Calculated properties

Ti4MoGeSi2 (Imm2), +2.4% biaxial strain in the (001) plane / HISS / calculated band gap 0.0 eV
HfPt2Se6 (C2/m) / DFT (LDA) / calculated band gap 0.4 eV
intermetallic Fe₃Co₂Pd (P3̄m1) / MACE-MPA-0 (machine-learned potential) / bulk modulus 190 GPa
GaAl2N3 (Amm2) / DFT-PBEsol / volume 10 Å³/atom
MgPo (F4̄3m) / DFT-HSE06 / calculated smallest direct gap 1.825 eV / hole mass (harmonic mean over directions) 0.276 m_e / shear modulus (Hill average) 11.32 GPa / Young's modulus (Hill average) 30.36 GPa / elastic constant C11 41.22 GPa / elastic constant C12 27.25 GPa
Tl₂NiSnTe₄ (thallium nickel tin telluride) (I4̄2m) / MACE-MPA-0 (machine-learned potential) / highest zone-centre vibration of the computed cell 189.2 cm⁻¹
Ti₃Co₃NiPtAl₂ (Cm) / MACE-MPA-0 (machine-learned potential) / volume 13 Å³/atom
intermetallic WRu₈ (I4/mmm), applied [001]–[110] shear of +1.5% / DFT-HSE06 / density of states within about 0.2 eV of the Fermi level 0.829 states/eV per atom / energy relative to the unstrained cell 2.320 meV/atom / shear stress 3.688 GPa